Calculated properties

crystal, space group, system, method, remark, result
Ba3TaAs3O, Pnma, Ge on Ta's site, "the study of a defect (r²SCAN+rVV10, against HSE06's band edges, with one trapped carrier's self-interaction removed)", -, "defect formation energy at mid-gap under the most favorable growth conditions 1.14 eV; formation energy of the defect on its preferred site (Fermi level at midgap, most favourable chemical potentials) 1.14 eV"
ordered Mg0.4Hg0.2Zn0.4Se, I-4m2, -, r²SCAN+rVV10, -, bulk modulus 57 GPa
AcTe2S, Cmcm, "neutral S vacancy (V_S), S-rich", r²SCAN, -, formation energy E_f 4.40 eV
LaGeI, P-3m1, -, r²SCAN+rVV10, -, G 12 GPa; elastic modulus (E) 31 GPa
GaSe2, P-1, -, a fit to the RPA's screening (on r²SCAN's bands), -, screening parameter μ 1.19 Å⁻¹
CrBe4Al, P-3m1, -, r²SCAN, -, bulk modulus 115 GPa
La3GaO6, Cmc21, -, r²SCAN, -, calculated density 6.13 g cm⁻³; energy above the convex hull of competing phases -7 meV/atom; atomisation energy per atom 6.50 eV per atom
NbW, Cmmm, -, RPBE, +1.09 eV on another face, RPBE-calculated carbon adsorption energy ΔE_C* 0.82 eV